A (11-20) film of LiYbPb (~10 Å thick) was studied in HSE (remark: doubtful: this k-mesh is coarse for a metal), where its work function equals 3.55 eV.